Simulation summary

Pmmn Cu3Sn(001)/Cmce P(010) interface
functional: r2SCAN+rVV10
remark: this method failed a lab check: work of separation
work of separation: 0.48 J m⁻²

amorphous Sn0.6Zr0.4O2 on GaP
functional: dielectric-dependent PBE0
remark: a learned potential made the glass; this method failed its lab check
calculated insulator band gap: 4.273 eV

MoTi on top of a-SiO2
functional: r2SCAN with HSE06 band edges
remark: a learned potential made the glass; doubtful
hole Schottky barrier: 5.372 eV

4H-SiC(000-1) contacted by NiBi2
functional: r2SCAN with HSE06 band edges
remark: this method failed its lab check
electron Schottky barrier: 1.36 eV
hole Schottky barrier: 1.77 eV

R-3m Bi4Se3(0001)/Fm-3m MgO(100) interface
functional: r2SCAN+rVV10
remark: this method failed a lab check: work of separation
work of separation: 0.33 J m⁻²

Fm-3m NiSi2(111) on P-3m1 Ge2Sb2Te5(0001)
functional: r2SCAN+rVV10
remark: this method failed a lab check: work of separation
work of separation: 0.54 J m⁻²

WB on Si(001)
functional: DFT (r2SCAN)
energy per unit interface area: 1.94 J m⁻²

Fd-3m Lu2Ti2O7(110) on P-3m1 Ba3MgNb2O9(11-20)
functional: r2SCAN+rVV10
work of separation: 1.53 J m⁻²
minimum interfacial distance: 2.05 Å
interfacial dipole energy: -0.41 eV

Fm-3m HfC(100)/Pnma PtSi(101) interface
functional: r2SCAN+rVV10
work of separation: 2.53 J m⁻²
minimum interfacial distance: 1.90 Å
Φ(film) − Φ(substrate): -1.00 eV

I-42d AgInS2(110)/Amm2 BaTiO3(010) heterointerface
functional: r2SCAN+rVV10 with HSE06 band edges
E_v(film) - E_v(substrate): 1.86 eV
E_c(film) - E_c(substrate): -0.20 eV

Si(001) contacted by ZrRh3
functional: r2SCAN with HSE06 band edges
remark: this method failed its lab check
electron Schottky barrier: 0.46 eV
hole Schottky barrier: 0.66 eV

Hf2Si on Si(001)
functional: r2SCAN with HSE06 band edges
remark: this method failed its lab check
electron Schottky barrier: 0.32 eV
hole Schottky barrier: 0.80 eV

Pm-3m ThTe(100)/F-43m LiAlSi(110)
functional: r2SCAN+rVV10 with HSE06 band edges
remark: this method failed a lab check: a barrier's change between two metals on one substrate
electron Schottky barrier: -0.02 eV
hole Schottky barrier: 0.48 eV

R-3m AgInO2(01-12) on F-43m InSb(100)
functional: r2SCAN+rVV10 with HSE06 band edges
E_v(film) - E_v(substrate): -1.79 eV
E_c(film) - E_c(substrate): -0.26 eV

P4/nmm BiOF(001)/F-43m TaRuSb(110) heterointerface
functional: r2SCAN+rVV10 with HSE06 band edges
E_v(film) - E_v(substrate): -3.67 eV

Pbcn MgTe2O5(001)/Pm-3m Sr3BiN(110) interface
functional: r2SCAN+rVV10
work of separation: 2.16 J m⁻²
minimum interfacial distance: 1.92 Å
interfacial dipole energy: 0.93 eV